{"compound": "a Si vacancy with added H near the interface of SiO2 on Si(001) (model 3)", "system": "3.4 Å into the Si from interface 1", "method": "r2SCAN", "remark": "one site in one model; one charge is only metastable; includes a wider rearrangement of the stack; its rebonding leaves an atom further out short of a bond; the same calculation in HSE06 missed its lab check", "Fermi energy relative to the Si VBM at which charge states +1 and 0 are equally stable [eV]": -0.17}